First-principles data

formula; space group; case; method; result; measured
AuAgPd2In2; P3m1, No. 156; +3% (0001) biaxial strain, out-of-plane dimension fixed; AM05; density of states within about 0.2 eV of the Fermi energy 0.398 states/eV per atom; -
RuAu7; Fm-3m, No. 225; -; rSCAN; density of states within about 0.2 eV of the Fermi energy 0.856 states/eV per atom; -
MnTe; P63/mmc; -1% biaxial strain in the (0001) plane; DFT (LDA); "density of states within about 0.2 eV of the Fermi energy 0.572 states/eV per atom; Fermi velocity averaged over the Fermi surface 2.614 10⁵ m/s; maximum atom-resolved spin moment 3.454 μB; total energy per atom referenced to zero strain 1.170 meV atom⁻¹; average in-plane stress (tensile positive) -0.902 GPa"; unstrained MnTe (NiAs type, P63/mmc): ordered moment 5 μB (for Mn)
Mn2Au3; I4/mmm, No. 139; (001) biaxial strain, ε = +3%; TM; "density of states within about 0.2 eV of the Fermi energy 0.394 states/eV per atom; DOS spin polarization near EF -21.71 %; maximum atom-resolved spin moment 3.923 μB"; -
Co3N (tricobalt nitride); P6322, No. 182; magnetic ordering: ferromagnetic; PBEsol+SOC; "density of states within about 0.2 eV of the Fermi energy 1.236 states/eV per atom; maximum atom-resolved spin moment 0.939 μB; magnitude of the largest atomic orbital magnetic moment 0.033 μB"; -
KLaAs; Imm2, No. 44; -; DFT (PBEsol); density of states within about 0.2 eV of the Fermi energy 0.641 states/eV per atom; -
TiWAs2; Pmc21, No. 26; -; DFT (PBEsol); density of states within about 0.2 eV of the Fermi energy 0.390 states/eV per atom; -
Ti3Mo2C2N3; R3m; at 16 GPa; rSCAN; density of states within about 0.2 eV of the Fermi energy 0.397 states/eV per atom; -
Nb2CrB6; P6/mmm, No. 191; -; DFT (LDA); "density of states within about 0.2 eV of the Fermi energy 0.351 states/eV per atom; DOS spin polarization near EF -6.18 %; maximum atom-resolved spin moment 1.192 μB; E_MAE (easy axis > 0) 0.003 meV atom⁻¹; Ku 0.050 MJ/m³; M_orb for the most magnetic atomic species -0.002 μB"; -
Cs2AgPbBr5Cl; I4mm, No. 107; -; DFT (PBEsol); density of states within about 0.2 eV of the Fermi energy 0.136 states/eV per atom; -
W2CrMo; P4/mmm, No. 123; -; DFT (LDA); "density of states within about 0.2 eV of the Fermi energy 0.580 states/eV per atom; Fermi velocity averaged over the Fermi surface 5.203 10⁵ m/s"; -
Ba2IrO4; I4/mmm; -0.8% biaxial strain in the (100) plane; r2SCAN+SOC; density of states within about 0.2 eV of the Fermi energy 0.430 states/eV per atom; -
CoHfF6; R-3, No. 148; -; DFT (PBEsol); "density of states within about 0.2 eV of the Fermi energy 0.946 states/eV per atom; DOS spin polarization near EF -100 %; maximum atom-resolved spin moment 2.583 μB"; -
SnTe2 (tin ditelluride); P63mc, No. 186; under uniaxial strain of +3% in the [0001] direction; r2SCAN+D3(BJ); "density of states within about 0.2 eV of the Fermi energy 0.362 states/eV per atom; total energy per atom referenced to zero strain 1.142 meV atom⁻¹; axial stress under uniaxial loading (tensile positive) 0.342 GPa"; -
CaCuAs; P63/mmc, No. 194; -; vdW-DF2; density of states within about 0.2 eV of the Fermi energy 0.034 states/eV per atom; -
TiIrCuAl5; P3m1, No. 156; (0001) biaxial strain, ε = +1%; DFT (PBEsol); "density of states within about 0.2 eV of the Fermi energy 0.520 states/eV per atom; total energy per atom referenced to zero strain 1.993 meV atom⁻¹; average in-plane stress (tensile positive) 1.895 GPa"; -
Ti3MoRu3Co; P4mm, No. 99; (100) biaxial strain, ε = +1%; HSEsol; "density of states within about 0.2 eV of the Fermi energy 0.284 states/eV per atom; DOS spin polarization near EF 11.08 %; maximum atom-resolved spin moment 1.965 μB"; -
V5Se4; I4/m, No. 87; -; hybrid DFT (HSE06); density of states within about 0.2 eV of the Fermi energy 0.420 states/eV per atom; -
GdCuIn; P-62m, No. 189; -; rMS-RPBEl; "density of states within about 0.2 eV of the Fermi energy 0.533 states/eV per atom; DOS spin polarization near EF -5.84 %; maximum atom-resolved spin moment 6.922 μB"; -
Ca2Ir3Si; R-3m, No. 166; -; rMS-RPBEl; density of states within about 0.2 eV of the Fermi energy 0.701 states/eV per atom; -
TaNbN2; Imm2, No. 44; (001) biaxial strain, ε = +0.8%; DFT (r2SCAN); "density of states within about 0.2 eV of the Fermi energy 0.039 states/eV per atom; total energy per atom referenced to zero strain 3.177 meV atom⁻¹; average in-plane stress (tensile positive) 6.096 GPa"; -
Ti3Cu2Al; P4/mmm, No. 123; -; r2SCAN+rVV10; density of states within about 0.2 eV of the Fermi energy 0.980 states/eV per atom; -
NbPt2S4Se2; C2/m, No. 12; 3 GPa; rev-vdW-DF2; density of states within about 0.2 eV of the Fermi energy 0.508 states/eV per atom; -
Ti2NbVSi4; Pmmm; -; vdW-DF2; density of states within about 0.2 eV of the Fermi energy 0.539 states/eV per atom; -